Computed values

compound & system & functional & remark & result \\
\hline
substitutional Cl at the O site in amorphous Ga$_{2}$O$_{3}$ & charge -1, as a chloride ion, with two electrons trapped near it, with Cl bonded to Ga at 2.30 Å & r²SCAN & a learned potential made the glass; the ion has left its site, so it's more like an interstitial near a neutral vacancy & highest harmonic wavenumber of the defect's atoms, with the host held 292 cm-1; Bader charge of that Cl -0.65 e \\
chlorine substituting for oxygen in amorphous InGaZnO$_{4}$ with a low density of 4.75 g/cm³ & charge +1, as a chloride ion, with Cl bonded to Ga at 2.32 Å, In at 2.50 Å & r²SCAN & a learned potential made the glass & highest harmonic wavenumber of the defect's atoms, with the host held 255 cm-1; Bader charge of that Cl -0.59 e \\
F dopant at the O site of amorphous Ga-Zn-O with cation ratio Ga:Zn = 1:2 & charge +1, as a fluoride ion, with F bonded to Zn at 1.97 Å, Zn at 2.10 Å, Zn at 2.13 Å & r²SCAN & a learned potential made the glass & highest harmonic wavenumber of the defect's atoms, with the host held 417 cm-1; Bader charge of that F -0.80 e \\
O at an interstitial site in amorphous In-Ga-Zn oxide (In:Ga:Zn = 3:2:1 at. ratio) & charge -2, as an oxide ion, with O bonded to Ga at 1.89 Å, Ga at 1.97 Å, In at 2.12 Å & r²SCAN & a learned potential made the glass & highest harmonic wavenumber of the defect's atoms, with the host held 556 cm-1; Bader charge of that O -1.31 e \\
F dopant at the O site of amorphous In-Ga-O with cation ratio In:Ga = 1:5 & charge -1, as a fluoride ion, with two electrons trapped near it, with F bonded to Ga at 1.90 Å, Ga at 2.07 Å, Ga at 2.17 Å & r²SCAN & a learned potential made the glass & highest harmonic wavenumber of the defect's atoms, with the host held 434 cm-1; Bader charge of that F -0.80 e \\
O at an interstitial site in amorphous In-Ga-Zn oxide (In:Ga:Zn = 5:1:6 at. ratio) & charge -2, as an oxide ion, with O bonded to Zn at 2.00 Å, Zn at 2.02 Å, In at 2.08 Å & r²SCAN & a learned potential made the glass & highest harmonic wavenumber of the defect's atoms, with the host held 507 cm-1; Bader charge of that O -1.27 e \\
Cl on O's site in amorphous In-Ga-Zn oxide (In:Ga:Zn = 2:1:2) & charge -1, as a chloride ion, with two electrons trapped near it, with Cl bonded to Zn at 2.35 Å, In at 2.65 Å, In at 2.97 Å & r²SCAN & a learned potential made the glass; in a larger cell the conduction band may take its electrons & highest harmonic wavenumber of the defect's atoms, with the host held 241 cm-1; Bader charge of that Cl -0.69 e \\
Cl on O's site in amorphous In-Ga oxide (In:Ga = 1:1) & charge +1, as a chloride ion, with Cl bonded to Ga at 2.48 Å, In at 2.50 Å, Ga at 2.52 Å, In at 2.84 Å & r²SCAN & a learned potential made the glass & highest harmonic wavenumber of the defect's atoms, with the host held 301 cm-1; Bader charge of that Cl -0.65 e \\
interstitial O in amorphous In-Zn oxide (In:Zn = 5:1) & charge -2, as an oxide ion, with O bonded to Zn at 2.08 Å, In at 2.13 Å, In at 2.16 Å, In at 2.20 Å & r²SCAN & a learned potential made the glass & highest harmonic wavenumber of the defect's atoms, with the host held 519 cm-1; Bader charge of that O -1.29 e \\
interstitial O in amorphous In-Ga-Zn oxide (In:Ga:Zn = 3:1:2) & charge -2, as an oxide ion, with O bonded to Zn at 1.95 Å, Zn at 2.16 Å, In at 2.18 Å, In at 2.30 Å & r²SCAN & a learned potential made the glass & highest harmonic wavenumber of the defect's atoms, with the host held 508 cm-1; Bader charge of that O -1.29 e \\
interstitial H2O (molecular or as 2 OH) in a-In-Ga-Zn-O with In:Ga:Zn = 1:1:2 & charge 0, as two hydroxyls, with O bonded to Zn at 1.92 Å, Zn at 2.08 Å, In at 2.35 Å, and O bonded to Ga at 1.83 Å, Zn at 1.97 Å & r²SCAN & a learned potential made the glass & highest harmonic wavenumber of the defect's atoms, with the host held 3146 cm-1; mean Bader charge of that O -1.29 e \\
substitutional F at the O site in a-InGaZnO with In:Ga:Zn = 1:1:4 & charge -1, as a fluoride ion, with two electrons trapped near it, with F bonded to Ga at 1.88 Å, Zn at 2.08 Å, In at 2.58 Å & r²SCAN & a learned potential made the glass; in a larger cell the conduction band may take its electrons & highest harmonic wavenumber of the defect's atoms, with the host held 437 cm-1; Bader charge of that F -0.81 e \\
F dopant at the O site of amorphous In-Zn-O with cation ratio In:Zn = 2:1 & charge +1, as a fluoride ion, with F bonded to In at 2.10 Å, In at 2.11 Å & r²SCAN & a learned potential made the glass & highest harmonic wavenumber of the defect's atoms, with the host held 472 cm-1; Bader charge of that F -0.79 e \\
interstitial Cl in amorphous In-Ga oxide (In:Ga = 3:1) & charge -1, as a chloride ion, with Cl bonded to In at 2.47 Å, In at 2.64 Å, Ga at 2.69 Å & r²SCAN & a learned potential made the glass & highest harmonic wavenumber of the defect's atoms, with the host held 265 cm-1; Bader charge of that Cl -0.64 e \\